Calculated properties

Formula; Symmetry; Method; Mean electron effective mass [electron masses]
ordered GeS0.25Se0.75; Cm, No. 8; rev-vdW-DF2; 0.24